Relaxed structures from a DFT study of interstitial H near the interface of Si3N4 on the polar faces of GaN

They can include metastable forms and reference structures, such as a clean host or a free molecule. Learned potentials proposed many of the starting structures, and made any amorphous part.

A periodic cell (Ga75H22N146Si50, charge +2, net moment 1 μB), relaxed in r2SCAN:
293
Lattice="11.4786 0 0 -0.4415 11.4701 0 -0.2932 -0.2245 23.9293" pbc="T T T"
H 7.239 10.313 0.021
N 10.165 1.236 0.444
N 0.035 6.642 0.542
N 9.181 4.415 0.687
N 6.989 1.976 0.793
N 3.841 2.727 0.842
N 0.755 3.588 0.841
N 6.129 4.994 0.759
N 2.176 8.868 0.811
N 10.537 9.648 0.764
N 4.302 11.101 0.784
N 3.061 5.786 0.855
N 8.301 7.368 0.919
N 5.265 8.09 0.889
N 1.682 0.471 1.019
N 7.418 10.412 1.009
Ga 8.726 2.52 1.254
Ga 10.127 7.843 1.339
Ga 9.226 10.982 1.318
Ga 0.322 1.77 1.397
Ga 5.705 3.195 1.413
Ga 10.941 4.904 1.421
Ga 4.754 6.273 1.412
Ga 1.786 7.032 1.361
Ga 0.825 10.113 1.388
Ga 6.544 0.285 1.453
Ga 3.47 0.942 1.493
Ga 2.584 4.105 1.468
Ga 7.843 5.575 1.456
Ga 3.927 9.344 1.496
Ga 6.998 8.623 1.559
N 0.361 1.751 3.342
N 8.8 2.516 3.268
N 10.97 4.846 3.339
N 1.695 7.108 3.343
N 10.111 7.863 3.3
N 0.822 10.151 3.337
N 9.223 10.95 3.294
N 6.535 0.21 3.403
N 3.474 0.96 3.415
N 5.657 3.272 3.37
N 2.573 4.016 3.407
N 7.877 5.563 3.375
N 4.816 6.33 3.381
N 3.913 9.378 3.411
N 7.004 8.625 3.462
Ga 1.686 0.468 4.016
Ga 10.083 1.246 4
Ga 7.015 2.009 3.967
Ga 3.907 2.76 4.04
Ga 0.808 3.535 4.007
Ga 9.211 4.282 3.982
Ga 6.106 5.046 4.021
Ga 3.028 5.824 3.984
Ga -0.05 6.617 4.014
Ga 8.354 7.347 4.013
Ga 2.133 8.872 4.022
Ga 10.526 9.658 3.972
Ga 7.456 10.436 4.01
Ga 5.234 8.092 4.06
Ga 4.356 11.162 4.069
N 7.012 1.998 5.936
N 9.219 4.286 5.931
N 3.024 5.816 5.945
N 10.539 9.66 5.926
N 1.694 0.469 5.968
N 10.101 1.235 5.956
N 3.905 2.752 5.984
N 0.813 3.52 5.954
N 6.118 5.045 5.96
N -0.062 6.595 5.957
N 8.349 7.357 5.952
N 5.228 8.108 5.992
N 2.132 8.891 5.965
N 7.459 10.426 5.961
N 4.347 11.172 6.007
Ga 6.566 0.22 6.605
Ga 3.454 0.977 6.635
Ga 0.384 1.745 6.632
Ga 8.769 2.507 6.584
Ga 5.679 3.258 6.593
Ga 2.58 4.037 6.604
Ga 10.983 4.802 6.589
Ga 7.889 5.566 6.56
Ga 4.787 6.31 6.599
Ga 1.715 7.096 6.591
Ga 10.108 7.888 6.597
Ga 7.008 8.633 6.574
Ga 3.898 9.381 6.617
Ga 0.813 10.161 6.628
Ga 9.223 10.921 6.607
N 8.77 2.508 8.537
N 5.672 3.249 8.545
N 11 4.8 8.539
N 7.886 5.577 8.496
N 4.792 6.298 8.545
N 1.721 7.098 8.532
N 10.115 7.915 8.546
N 7.001 8.634 8.518
N 6.554 0.205 8.576
N 3.455 0.974 8.594
N 0.399 1.736 8.602
N 2.583 4.027 8.561
N 3.895 9.368 8.56
N 0.824 10.161 8.596
N 9.225 10.918 8.567
Ga 9.213 4.316 9.122
Ga -0.05 6.609 9.135
Ga 8.342 7.363 9.117
Ga 5.24 8.088 9.136
Ga 10.095 1.237 9.192
Ga 7.004 2.001 9.173
Ga 3.904 2.765 9.218
Ga 0.838 3.526 9.244
Ga 6.136 5.032 9.151
Ga 3.017 5.81 9.197
Ga 2.133 8.864 9.219
Ga 7.458 10.398 9.172
Ga 4.324 11.146 9.184
Ga 1.713 0.452 9.293
Ga 10.554 9.685 9.281
N 9.205 4.355 11.044
N 8.35 7.388 11.033
N 10.074 1.249 11.134
N 6.151 4.997 11.103
N 3.009 5.809 11.144
N -0.058 6.642 11.054
N 5.249 8.05 11.078
N 7.008 1.988 11.157
N 3.906 2.769 11.18
N 0.832 3.534 11.242
N 2.141 8.835 11.179
N 7.447 10.397 11.153
N 4.306 11.095 11.152
N 1.736 0.436 11.288
N 10.567 9.748 11.316
Ga 6.528 0.193 11.621
Ga 8.798 2.584 11.688
Ga 10.965 4.877 11.653
Ga 7.88 5.634 11.714
Ga 4.801 6.252 11.701
Ga 10.097 7.903 11.733
Ga 7.003 8.586 11.701
Ga 3.918 9.256 11.731
Ga 5.676 3.244 11.771
Ga 1.671 7.048 11.814
Ga 9.15 11.001 11.848
Ga 3.502 0.988 11.855
Ga 0.358 1.723 11.861
Ga 2.602 4.065 11.928
Ga 0.933 10.106 12.021
H 0.199 1.52 13.394
N 6.117 0.017 13.549
H 3.893 1.156 13.463
N 8.95 2.965 13.538
H 4.952 10.786 13.481
N 10.788 5.201 13.585
N 8.077 5.786 13.632
N 5.017 6.098 13.596
N 9.995 7.827 13.63
N 6.976 8.295 13.595
N 1.39 7.107 13.735
N 2.955 4.269 13.801
N 4.048 8.661 13.759
N 9.023 -0.002 13.942
N 5.593 3.157 13.872
H -0.019 4.537 14.004
N 1.573 9.802 13.964
H 6.563 3.416 14.091
Si 9.148 4.584 14.082
Si 8.399 7.428 14.15
Si 5.502 7.594 14.202
Si -0.23 6.832 14.266
H 4.168 9.523 14.304
H 0.443 2.657 14.449
Si 4.552 4.659 14.361
Si 2.356 8.303 14.49
H 9.337 10.967 14.474
Si 5.545 1.408 14.613
Si 8.849 1.73 14.69
Si 7 11.179 14.68
N 7.242 1.378 15.211
N 0.55 3.392 15.153
Si 2.174 3.898 15.267
Si 0.889 10.587 15.252
N 1.517 0.796 15.497
N 9.198 4.323 15.747
N 10.662 10.639 15.671
N 3.385 2.719 15.837
N 4.654 0.435 15.89
N 10.089 1.833 15.903
N 5.688 7.641 15.911
N 8.465 7.859 15.858
N 6.567 10.161 15.93
N -0.391 6.782 16.015
N 4.703 4.828 16.092
Si 10.61 3.457 16.175
N 2.796 8.027 16.173
Si -0.11 0.799 16.276
Si 3.007 1.165 16.282
H 9.028 5.105 16.366
N 1.95 5.244 16.397
Si 7.034 8.569 16.453
Si 9.803 7.576 16.9
Si 4.367 7.913 16.908
N 1.28 10.019 16.894
Si 5.26 10.853 16.94
Si 4.537 3.337 16.987
H 6.441 2.071 17.091
Si 3.439 5.385 17.209
Si 0.497 5.744 17.153
Si -0.374 10.191 17.295
N 4.236 9.567 17.529
N 11.073 4.199 17.617
Si 2.497 9.155 17.606
N 5.688 2.348 17.723
H 6.807 6.039 17.844
N 2.583 1.34 17.928
N 10.296 8.909 17.94
N -0.151 0.311 17.998
N 9.395 6.425 18.09
N 4.058 6.687 18.109
N 6.847 0.112 18.175
N 3.488 3.987 18.198
N 7.079 8.761 18.159
H 2.022 0.604 18.33
N 0.605 6.74 18.588
H 8.722 2.138 18.692
Si 7.925 5.982 18.799
Si 2.672 2.715 18.943
Si 7.369 10.352 18.889
N 9.64 2.198 19.125
Si 10.059 3.878 19.054
Si 5.903 1.265 19.165
N 8.354 4.417 19.341
N 2.107 8.839 19.34
Si 10.355 0.675 19.413
Si 10.567 6.5 19.372
N 8.976 10.663 19.505
Si 10.108 9.284 19.645
Si 6.502 8.114 19.727
Si 4.275 6.266 19.833
Si 1.605 7.256 19.942
N 4.976 -0.085 19.962
N 1.314 3.013 19.995
N 3.828 2.276 20.112
N 10.933 4.965 20.079
N 5.426 4.891 20.17
N 2.563 5.847 20.275
N 7.499 6.852 20.254
N 9.903 7.759 20.32
N 4.893 7.914 20.279
N 6.64 9.744 20.326
N 6.404 2.463 20.377
Si 7.115 4.03 20.441
N 2.137 0.307 20.514
Si 1.129 4.647 20.616
N -0.031 9.879 20.601
Si 1.714 10.05 20.584
Si 3.771 0.722 20.799
Si 4.897 3.356 20.755
Si 4.781 9.719 20.811
N 10.981 0.925 21.137
Si 1.121 1.579 21.06
H -0.394 10.695 21.11
Si 8.698 7.365 21.473
H 0.159 8.217 21.52
N 0.709 7.359 21.566
N 3.134 9.869 21.688
Si 7.265 10.086 21.922
N 8.359 0.282 22.155
N 7.357 4.302 22.178
N 0.782 4.814 22.328
N 8.218 8.743 22.327
N 4.506 3.633 22.412
N 9.551 6.02 22.366
N 5.533 10.135 22.416
H 7.554 0.824 22.491
N 4.064 0.929 22.482
Si 9.793 1.26 22.486
N 10.111 3.031 22.524
N 1.646 2.242 22.583
H 5.478 6.124 22.558
Si -0.158 6.229 22.646
Si 8.962 4.399 22.838
Si 5.779 4.729 22.937
Si 3.433 2.404 23.049
Si 0.363 3.346 23.044
Si 4.058 10.82 22.958
H 1.948 8.625 23.718
H 10.15 9.394 23.672
H 7.95 7.303 23.838
H 5.011 7.922 23.798

A periodic cell (Ga75H22N146Si50, net moment 1 μB), relaxed in r2SCAN:
293
Lattice="11.4786 0 0 -0.4415 11.4701 0 -0.2932 -0.2245 23.9293" pbc="T T T"
H 7.234 10.319 0.026
N 10.154 1.217 0.455
N 0.025 6.617 0.547
N 9.177 4.389 0.69
N 1.682 0.423 0.845
N 6.989 1.957 0.798
N 3.836 2.702 0.845
N 0.755 3.554 0.845
N 6.129 4.971 0.759
N 2.163 8.849 0.831
N 10.535 9.628 0.782
N 4.301 11.078 0.793
N 3.053 5.768 0.86
N 8.3 7.349 0.925
N 5.261 8.07 0.89
N 7.413 10.399 1.016
Ga 8.732 2.49 1.258
Ga 10.13 7.833 1.346
Ga 9.228 10.963 1.322
Ga 0.399 1.668 1.366
Ga 5.689 3.164 1.408
Ga 10.944 4.866 1.42
Ga 4.75 6.254 1.406
Ga 1.78 7.022 1.361
Ga 0.838 10.174 1.387
Ga 6.524 0.268 1.455
Ga 3.369 0.891 1.46
Ga 2.58 4.078 1.462
Ga 7.842 5.555 1.454
Ga 3.913 9.326 1.497
Ga 6.994 8.609 1.554
N 0.354 1.741 3.34
N 8.794 2.505 3.272
N 10.966 4.835 3.338
N 1.69 7.092 3.346
N 10.104 7.849 3.308
N 9.218 10.938 3.298
N 6.531 0.2 3.405
N 3.472 0.949 3.407
N 5.653 3.263 3.367
N 2.569 4.004 3.404
N 7.873 5.553 3.375
N 4.813 6.321 3.378
N 3.907 9.365 3.413
N 0.813 10.124 3.361
N 6.999 8.617 3.458
Ga 1.68 0.451 3.989
Ga 10.089 1.238 3.991
Ga 7.01 2 3.961
Ga 3.899 2.737 4.025
Ga 0.801 3.512 3.994
Ga 9.209 4.271 3.977
Ga 6.1 5.035 4.014
Ga 3.022 5.81 3.975
Ga -0.053 6.606 4.012
Ga 8.349 7.341 4.01
Ga 2.12 8.863 4.02
Ga 10.528 9.649 3.975
Ga 7.454 10.43 4.006
Ga 5.228 8.087 4.055
Ga 4.342 11.159 4.056
N 7.008 2 5.93
N 0.81 3.521 5.947
N 9.218 4.288 5.926
N 3.02 5.817 5.939
N 10.526 9.66 5.933
N 1.688 0.467 5.959
N 10.093 1.232 5.953
N 3.903 2.754 5.974
N 6.115 5.049 5.955
N -0.066 6.596 5.958
N 8.343 7.362 5.951
N 5.227 8.114 5.989
N 2.131 8.887 5.967
N 7.453 10.428 5.957
N 4.344 11.172 5.996
Ga 7.889 5.57 6.549
Ga 6.559 0.221 6.598
Ga 3.448 0.976 6.619
Ga 0.38 1.744 6.616
Ga 8.767 2.506 6.577
Ga 5.674 3.26 6.584
Ga 2.577 4.036 6.592
Ga 10.983 4.801 6.585
Ga 4.78 6.319 6.587
Ga 1.713 7.098 6.589
Ga 10.104 7.891 6.597
Ga 7.004 8.641 6.577
Ga 3.893 9.388 6.614
Ga 0.807 10.16 6.615
Ga 9.213 10.922 6.611
N 8.771 2.521 8.527
N 5.673 3.269 8.535
N 2.581 4.038 8.549
N 11.002 4.811 8.537
N 7.894 5.596 8.483
N 4.783 6.325 8.529
N 1.722 7.11 8.53
N 10.113 7.925 8.546
N 6.999 8.657 8.524
N 6.547 0.22 8.56
N 3.45 0.983 8.572
N 0.39 1.747 8.584
N 3.891 9.389 8.555
N 0.813 10.161 8.582
N 9.209 10.926 8.574
Ga 9.213 4.326 9.113
Ga 6.135 5.066 9.117
Ga -0.049 6.623 9.132
Ga 8.34 7.383 9.117
Ga 5.234 8.115 9.134
Ga 10.092 1.245 9.187
Ga 7.005 2.007 9.166
Ga 3.9 2.768 9.203
Ga 0.84 3.529 9.235
Ga 3.015 5.819 9.19
Ga 2.133 8.881 9.22
Ga 7.436 10.429 9.204
Ga 4.323 11.17 9.195
Ga 1.705 0.456 9.265
Ga 10.545 9.7 9.285
N 9.213 4.375 11.037
N 8.353 7.42 11.034
N 10.069 1.258 11.126
N 7.013 2.017 11.126
N 6.157 5.077 11.053
N 3.012 5.823 11.135
N -0.049 6.662 11.051
N 5.247 8.098 11.07
N 4.289 11.135 11.141
N 1.707 0.437 11.221
N 3.916 2.78 11.154
N 0.842 3.54 11.235
N 2.147 8.858 11.181
N 7.406 10.446 11.187
N 10.549 9.765 11.323
Ga 10.982 4.889 11.638
Ga 6.465 0.24 11.749
Ga 8.798 2.594 11.675
Ga 5.691 3.31 11.659
Ga 7.891 5.662 11.694
Ga 4.799 6.309 11.683
Ga 10.103 7.92 11.736
Ga 7.001 8.624 11.706
Ga 3.929 9.323 11.744
Ga 0.362 1.717 11.84
Ga 1.685 7.072 11.814
Ga 3.46 0.993 11.883
Ga 2.626 4.066 11.914
Ga 9.121 11.025 11.874
Ga 0.927 10.132 12.008
H 3.47 1.095 13.433
H 0.236 1.484 13.375
N 9.057 2.958 13.522
N 6.131 0.375 13.617
N 10.834 5.222 13.568
N 8.098 5.764 13.627
N 4.971 6.209 13.584
N 10.007 7.818 13.633
N 6.998 8.295 13.592
N 5.821 3.501 13.676
N 1.427 7.126 13.739
N 4.066 8.753 13.748
H 6.711 4.014 13.78
N 3.013 4.257 13.788
N 9.004 0.017 13.972
H 0.024 4.546 13.985
N 1.544 9.805 13.979
Si 9.214 4.585 14.064
Si 8.408 7.425 14.15
Si 5.495 7.68 14.196
H 4.225 9.678 14.162
Si 4.586 4.739 14.312
Si -0.196 6.845 14.267
H 0.479 2.624 14.439
Si 5.976 1.899 14.509
Si 2.392 8.342 14.489
H 9.27 10.938 14.51
Si 7.357 -0.13 14.717
Si 8.982 1.743 14.704
N 0.585 3.404 15.093
H 4.544 0.024 15.152
Si 2.216 3.859 15.245
Si 0.856 10.541 15.29
N 7.435 1.534 15.397
N 1.452 0.749 15.551
N 9.276 4.322 15.724
N 10.632 10.575 15.732
N 3.319 2.622 15.838
N 10.173 1.834 15.937
N 5.698 7.647 15.906
N 8.472 7.872 15.857
N 6.486 10.201 15.907
N 4.718 4.746 16.049
N -0.37 6.78 16.02
N 4.341 0.07 16.151
Si 10.686 3.455 16.16
N 2.833 8.037 16.171
Si -0.121 0.734 16.339
Si 2.909 1.098 16.368
H 9.084 5.081 16.364
N 1.984 5.217 16.387
Si 7.033 8.607 16.428
Si 4.546 3.211 16.896
Si 9.802 7.556 16.905
Si 4.383 7.841 16.936
N 1.273 9.957 16.931
H 6.41 1.921 17.088
Si 5.191 10.723 17.053
Si 3.479 5.292 17.2
Si 0.534 5.731 17.151
Si -0.373 10.131 17.344
N -0.365 4.181 17.616
Si 2.514 9.104 17.636
N 5.645 2.211 17.703
N 4.28 9.399 17.715
H 6.813 6.001 17.826
N 2.492 1.322 17.991
N 10.285 8.861 17.983
N -0.162 0.246 18.05
N 9.397 6.385 18.077
N 4.084 6.593 18.1
N 7.092 8.742 18.147
N 6.828 0.039 18.212
N 3.532 3.9 18.162
H 1.941 0.599 18.425
H 8.775 2.096 18.611
N 0.613 6.709 18.596
Si 7.926 5.942 18.785
Si 7.371 10.308 18.916
Si 2.665 2.701 18.957
Si 10.073 3.844 19.046
N 9.652 2.162 19.124
Si 5.893 1.21 19.173
N 8.355 4.375 19.325
Si 10.566 6.469 19.365
N 2.085 8.8 19.373
Si 10.352 0.638 19.455
N 8.966 10.626 19.549
Si 6.487 8.071 19.715
Si 10.099 9.247 19.683
Si 4.277 6.212 19.833
N 4.953 -0.121 19.971
N 1.295 2.995 19.991
Si 1.602 7.219 19.964
N 3.804 2.252 20.138
N 10.924 4.938 20.079
N 5.429 4.845 20.17
N 7.496 6.813 20.235
N 2.562 5.803 20.279
N 9.898 7.712 20.331
N 4.887 7.853 20.291
N 6.624 9.689 20.335
N 6.398 2.422 20.365
Si 7.117 3.986 20.431
N 2.124 0.27 20.547
Si 1.117 4.615 20.628
N -0.046 9.841 20.646
Si 1.702 10.014 20.62
Si 3.758 0.695 20.815
Si 4.897 3.315 20.762
Si 4.764 9.674 20.821
Si 1.121 1.562 21.077
N 10.978 0.9 21.159
H -0.401 10.662 21.152
Si 8.686 7.317 21.474
H 0.168 8.192 21.534
N 0.705 7.324 21.577
N 3.128 9.827 21.707
Si 7.252 10.039 21.931
N 8.356 0.234 22.168
N 7.362 4.259 22.171
N 0.763 4.797 22.334
N 8.199 8.691 22.327
N 4.519 3.599 22.418
N 9.54 5.984 22.371
N 5.521 10.099 22.42
H 7.556 0.768 22.531
N 4.073 0.903 22.487
Si 9.792 1.224 22.518
N 10.113 3 22.53
H 5.496 6.089 22.55
N 1.669 2.269 22.556
Si -0.172 6.205 22.659
Si 8.963 4.36 22.841
Si 5.786 4.694 22.937
Si 4.047 10.793 22.974
Si 3.425 2.376 23.055
Si 0.372 3.322 23.054
H 1.932 8.626 23.738
H 10.174 9.389 23.69
H 7.955 7.289 23.844
H 5.005 7.908 23.8

A periodic cell (Ga75H22N146Si50, net moment 1 μB), relaxed in r2SCAN:
293
Lattice="11.4786 0 0 -0.4415 11.4701 0 -0.2932 -0.2245 23.9293" pbc="T T T"
H 7.244 10.316 0.024
N 10.153 1.217 0.455
N 0.022 6.619 0.549
N 9.175 4.389 0.689
N 1.684 0.423 0.843
N 6.99 1.956 0.797
N 3.835 2.703 0.847
N 0.753 3.555 0.849
N 6.13 4.97 0.758
N 2.164 8.848 0.828
N 10.537 9.628 0.78
N 4.301 11.077 0.795
N 3.053 5.768 0.858
N 8.301 7.35 0.924
N 5.261 8.07 0.887
N 7.415 10.399 1.014
Ga 8.733 2.49 1.258
Ga 10.13 7.835 1.347
Ga 9.23 10.962 1.321
Ga 0.401 1.668 1.365
Ga 5.69 3.164 1.407
Ga 10.942 4.868 1.421
Ga 4.75 6.253 1.403
Ga 1.78 7.021 1.359
Ga 0.84 10.174 1.385
Ga 6.525 0.267 1.452
Ga 3.37 0.891 1.46
Ga 2.579 4.079 1.462
Ga 7.842 5.556 1.453
Ga 3.914 9.325 1.496
Ga 6.994 8.609 1.552
N 0.358 1.741 3.338
N 8.798 2.505 3.27
N 10.969 4.835 3.338
N 1.694 7.092 3.344
N 10.108 7.85 3.307
N 9.223 10.938 3.296
N 6.535 0.199 3.402
N 3.476 0.949 3.406
N 5.657 3.263 3.366
N 2.572 4.004 3.403
N 7.877 5.553 3.374
N 4.816 6.32 3.375
N 3.91 9.364 3.411
N 0.817 10.123 3.359
N 7.003 8.616 3.456
Ga 1.684 0.451 3.987
Ga 10.094 1.237 3.988
Ga 7.015 2 3.957
Ga 3.903 2.737 4.023
Ga 0.805 3.512 3.992
Ga 9.213 4.272 3.975
Ga 6.104 5.035 4.011
Ga 3.026 5.81 3.974
Ga -0.049 6.606 4.011
Ga 8.354 7.341 4.008
Ga 2.124 8.862 4.018
Ga 10.534 9.649 3.973
Ga 7.459 10.429 4.002
Ga 5.232 8.087 4.051
Ga 4.346 11.159 4.053
N 10.102 1.231 5.949
N 7.016 2 5.926
N 0.817 3.521 5.945
N 9.226 4.288 5.923
N 3.026 5.816 5.937
N 8.351 7.363 5.947
N 10.535 9.659 5.93
N 1.696 0.466 5.957
N 3.909 2.754 5.972
N 6.122 5.05 5.952
N -0.058 6.595 5.957
N 5.234 8.113 5.984
N 2.138 8.886 5.965
N 7.462 10.426 5.953
N 4.351 11.171 5.994
Ga 7.897 5.571 6.544
Ga 6.567 0.22 6.591
Ga 3.456 0.976 6.615
Ga 0.389 1.743 6.614
Ga 8.777 2.506 6.57
Ga 5.681 3.26 6.578
Ga 2.584 4.036 6.591
Ga 10.992 4.801 6.583
Ga 4.786 6.319 6.583
Ga 1.721 7.098 6.589
Ga 10.112 7.891 6.594
Ga 7.011 8.64 6.572
Ga 3.9 9.386 6.609
Ga 0.816 10.16 6.615
Ga 9.223 10.921 6.606
N 8.786 2.521 8.518
N 5.683 3.271 8.528
N 2.591 4.037 8.548
N 11.014 4.811 8.534
N 7.905 5.597 8.477
N 4.789 6.325 8.525
N 1.732 7.108 8.531
N 10.124 7.926 8.543
N 7.006 8.654 8.517
N 3.899 9.385 8.549
N 6.561 0.219 8.551
N 3.462 0.983 8.569
N 0.404 1.747 8.583
N 0.826 10.161 8.582
N 9.223 10.924 8.567
Ga 7.019 2.009 9.15
Ga 9.224 4.327 9.105
Ga 6.145 5.071 9.106
Ga -0.039 6.623 9.13
Ga 8.35 7.384 9.11
Ga 5.241 8.113 9.133
Ga 10.105 1.243 9.182
Ga 3.911 2.766 9.2
Ga 0.851 3.528 9.236
Ga 3.024 5.816 9.194
Ga 2.144 8.879 9.221
Ga 7.451 10.425 9.191
Ga 4.335 11.166 9.181
Ga 1.719 0.457 9.268
Ga 10.558 9.7 9.283
N 9.226 4.376 11.029
N 6.171 5.089 11.04
N -0.039 6.663 11.049
N 8.365 7.423 11.028
N 10.084 1.254 11.12
N 7.032 2.022 11.105
N 3.02 5.818 11.142
N 5.255 8.091 11.069
N 4.315 11.12 11.124
N 1.72 0.437 11.231
N 3.933 2.787 11.157
N 0.853 3.54 11.238
N 2.158 8.857 11.182
N 7.431 10.437 11.17
N 10.565 9.763 11.32
Ga 5.712 3.322 11.634
Ga 10.994 4.891 11.635
Ga 6.494 0.234 11.705
Ga 8.816 2.593 11.661
Ga 7.907 5.666 11.679
Ga 4.807 6.304 11.687
Ga 10.113 7.921 11.733
Ga 7.009 8.621 11.7
Ga 3.94 9.32 11.742
Ga 0.374 1.717 11.843
Ga 1.693 7.071 11.814
Ga 3.49 0.985 11.916
Ga 2.637 4.058 11.925
Ga 9.139 11.02 11.869
Ga 0.941 10.132 12.012
H 0.227 1.481 13.377
N 9.085 2.952 13.51
N 6.199 0.398 13.563
N 5.904 3.558 13.64
N 10.836 5.229 13.563
N 8.102 5.759 13.616
N 4.963 6.203 13.595
N 10.005 7.821 13.631
N 6.994 8.29 13.587
H 6.75 4.146 13.687
N 1.428 7.124 13.741
N 4.065 8.754 13.748
N 3.038 4.21 13.804
N 9.034 0.002 13.969
H 0.023 4.551 13.985
N 1.539 9.803 13.984
Si 9.223 4.583 14.055
Si 8.406 7.423 14.146
Si 5.491 7.678 14.195
H 4.22 9.677 14.17
Si 4.605 4.721 14.321
Si -0.197 6.848 14.266
Si 6.118 1.944 14.382
H 0.47 2.63 14.434
Si 2.392 8.342 14.491
H 9.298 10.92 14.508
Si 7.377 -0.13 14.704
Si 9.02 1.73 14.687
N 0.568 3.419 15.078
H 4.53 0.104 15.176
H 4.952 2.004 15.197
Si 2.199 3.857 15.258
Si 0.846 10.532 15.297
N 7.471 1.543 15.375
N 1.433 0.741 15.554
N 9.273 4.321 15.716
N 10.622 10.564 15.741
N 10.179 1.834 15.943
N 3.212 2.635 15.943
N 5.692 7.649 15.906
N 8.463 7.875 15.852
N 6.47 10.21 15.892
N -0.378 6.785 16.019
N 4.707 4.713 16.064
N 4.284 0.042 16.164
Si 10.682 3.458 16.16
N 2.831 8.041 16.173
Si -0.131 0.724 16.349
Si 2.862 1.084 16.412
H 9.071 5.079 16.354
N 1.973 5.232 16.382
Si 7.025 8.614 16.422
Si 4.485 3.212 16.947
Si 9.791 7.558 16.904
Si 4.379 7.844 16.938
N 1.263 9.951 16.939
Si 5.167 10.726 17.044
H 6.357 1.921 17.064
Si 3.461 5.299 17.205
Si 0.524 5.738 17.152
Si -0.382 10.124 17.353
N -0.369 4.183 17.616
Si 2.509 9.104 17.641
N 5.602 2.196 17.698
N 4.278 9.397 17.724
H 6.804 6 17.823
N 2.467 1.301 18.037
N 10.271 8.857 17.989
N -0.177 0.238 18.056
N 9.388 6.384 18.075
N 4.08 6.595 18.099
N 7.085 8.746 18.141
N 6.817 0.04 18.204
N 3.498 3.925 18.205
H 1.986 0.562 18.522
H 8.769 2.096 18.617
N 0.605 6.712 18.598
Si 7.917 5.94 18.782
Si 7.36 10.31 18.912
Si 2.634 2.703 18.978
Si 10.067 3.845 19.047
N 9.647 2.163 19.128
Si 5.883 1.205 19.166
N 8.346 4.373 19.322
Si 10.556 6.472 19.364
N 2.079 8.801 19.379
Si 10.342 0.636 19.461
N 8.953 10.626 19.555
Si 6.478 8.072 19.71
Si 10.085 9.247 19.688
Si 4.267 6.211 19.835
N 4.939 -0.118 19.97
N 1.265 2.994 20.005
Si 1.592 7.221 19.97
N 10.912 4.942 20.08
N 3.776 2.259 20.159
N 5.422 4.846 20.172
N 7.487 6.814 20.231
N 2.552 5.808 20.286
N 9.887 7.711 20.333
N 4.879 7.852 20.291
N 6.612 9.692 20.331
N 6.382 2.422 20.353
Si 7.108 3.983 20.428
N 2.114 0.266 20.57
Si 1.101 4.619 20.634
N -0.056 9.84 20.648
Si 1.693 10.01 20.63
Si 3.749 0.697 20.823
Si 4.885 3.317 20.762
Si 4.755 9.674 20.821
Si 1.108 1.559 21.092
N 10.967 0.895 21.167
H -0.411 10.661 21.154
Si 8.674 7.316 21.473
H 0.154 8.193 21.536
N 0.693 7.328 21.581
N 3.122 9.824 21.712
Si 7.243 10.041 21.927
N 8.347 0.236 22.172
N 7.358 4.253 22.167
N 0.753 4.8 22.339
N 8.188 8.692 22.323
N 4.517 3.599 22.421
N 9.53 5.985 22.373
N 5.515 10.099 22.418
H 7.548 0.767 22.542
N 4.07 0.903 22.493
Si 9.785 1.223 22.522
N 10.11 2.999 22.532
H 5.498 6.089 22.549
N 1.664 2.272 22.564
Si -0.181 6.208 22.662
Si 8.959 4.358 22.84
Si 5.785 4.692 22.936
Si 4.043 10.791 22.977
Si 3.422 2.377 23.057
Si 0.367 3.324 23.059
H 1.934 8.625 23.736
H 10.176 9.389 23.688
H 7.956 7.289 23.843
H 5.005 7.909 23.797
